DFT results

With RPBE-D3//r2SCAN+rVV10, we obtain for Ti(OtBu)4 adsorbed on α-cristobalite SiO2(101) with 4.9 single silanols per nm² (0.61 intact molecules per nm²) (remark: the same calculation in r2SCAN+rVV10 missed its lab check) an energy of adsorption, negative when adsorption is favorable of -1.27 eV.